First-principles data

With HSE06@PBE, we obtain for zinc-blende BP (F-43m) a theoretical bandgap of 1.98 eV. Experimentally, it has a band gap of 2.1 eV. With PET-OMAD-S (machine-learned potential), we obtain for IrO2 (P42/mnm) (-2% uniaxial strain along [001]) a lowest Γ-point phonon frequency excluding acoustic modes (imaginary reported as negative) of 162.7 cm-1.